Calculated properties

| crystal | space group | system | functional | ΔEf [eV per atom] | observed |
|---|---|---|---|---|---|
| K2NiVCl6 | I4/m | - | r²SCAN+rVV10 | -1.8 | - |
| Na3NbSe4 | I-43m | - | GGA-PBE | -1.0 | - |
| tetragonal Fe₂ClF₅ | I4₁md | - | r²SCAN+U | -2.3 | - |
| monoclinic V₃Ba₂O₉ | P2₁ | - | r²SCAN | -3.0 | - |
| orthorhombic NiRb₂Sb₂ | Cmcm | - | r²SCAN+rVV10 | -0.4 | - |
| rhombohedral Hg₂Ag₃ | R3̄m | non-spin-polarized | r²SCAN | 0.0 | - |
| tetragonal MnZr₂Ge₂ | P4/mbm | - | r²SCAN | -0.7 | - |
| monoclinic AlPdKCl₆ | P2₁/m | - | r²SCAN | -1.5 | - |
| δ-yttrium(II) hydride | Fm3̄m | - | r²SCAN | -0.8 | formation enthalpy = -54 kcal/mol, or -0.781 eV/atom (298.15 K) |
| tetragonal Fe₂Pb₂O₅ | I4/mmm | - | r²SCAN+U | -1.5 | - |
| Ca2NiSn2 | C2/m | - | r²SCAN | -0.6 | - |
| hexagonal FeLa₅Ge₃ | P6₃/mcm | - | r²SCAN | -0.5 | - |
| orthorhombic CoTa₃B₂ | Amm2 | - | r²SCAN | -0.6 | - |
| orthorhombic magnesium selenite (MgSeO₃) | Pnma | - | GGA-PBE | -1.6 | MgSeO3 (amorphous): formation enthalpy = -892.22 kJ/mol (298 K) |
| Pb2SnF6 | Pm | - | r²SCAN | -2.5 | - |
| rhombohedral SrBaS₂ | R3̄m | - | r²SCAN+rVV10 | -2.5 | - |
| NaNbSe2 | P63/mmc | - | r²SCAN+rVV10 | -1.2 | - |
| monoclinic CaFeO₅P | C2/c | - | r²SCAN | -2.6 | - |
| cubic TcTl₂Cl₆ | Fm3̄m | - | r²SCAN+rVV10 | -1.2 | - |
| FeNbO4 | F-43m | - | GGA-PBE | -2.0 | - |
| MnOs | P63/mmc | - | GGA-PBE | 0.1 | - |
| BaCo4SnO7 | I-4 | - | r²SCAN+U | -1.7 | - |
| monoclinic MgNi₂O₅B | P2/m | - | r²SCAN | -2.0 | - |
| cubic rhodium monohydride (RhH) | Fm3̄m | - | r²SCAN | 0.1 | - |